Task: estimate the WC result for Ba2TiSnO6 (P4/mmm) (sheared by +1.8% between the [001] and [110] axes) (remark: doubtful).
Answer: harmonic average of the effective mass of holes over crystal directions 1.081 mₑ

Q: What does PBEsol+DMFT give for cubic BaNbO3 (ε_biax = -1% in the (110) plane)?
A: The largest lasting magnetic moment of any d shell in the paramagnetic regime is 0.214 Bohr magnetons, the largest instantaneous d-shell magnetic moment is 1.487 Bohr magnetons and the quasiparticle mass renormalisation is 1.244.

Q: What does SevenNet-0 (machine-learned potential) give for BaZrSn2O7 (C2)?
A: The modulus of rigidity (Hill average) is 24.39 GPa, the Young's modulus (Voigt–Reuss–Hill average) is 65.54 GPa, the Poisson's ratio (Voigt–Reuss–Hill average) is 0.344, the longitudinal sound speed in the polycrystalline material is 4.467 km/s, the aggregate shear-wave velocity VS is 2.179 km/s and the θD from the mean sound velocity is 283.5 K.

Task: estimate the DFT (PBEsol) result for Nb3Si5C8 (P3m1).
Answer: cell volume per atom 12 Å³/atom